DFT results

formula & space group & case & theory & remark & average Fermi velocity [10⁵ m/s] \\
\hline
rhombohedral Hf₂ZnN & R3̄m & (0001)-plane biaxial strain: +2.4%, cell clamped out of plane & optB86b-vdW & doubtful & 4.465 \\